A Zn atom (bonded to 4 O; 4.00 Å from the defect) at interstitial H (charge -1; as H on metal; nearest metals Zn at 1.6 Å, In at 2.0 Å, Zn at 3.2 Å, Zn at 3.3 Å and In at 3.7 Å) in amorphous InGaZnO$_{4}$ with a low mass density of 5.53 g cm⁻³ was studied in r²SCAN (remark: not checked against measurements; a learned potential made the glass; usually not the lowest form at this charge; without the cell's charged background, about 0.2 eV higher per unit of positive charge; with the core hole its sign may differ), where its initial-state chemical shift of the Zn 1s binding energy from its mean in the defect-free film equals 0.17 eV and its Zn 1s BE shift (initial state only, same atom, defective minus pristine) equals -0.09 eV.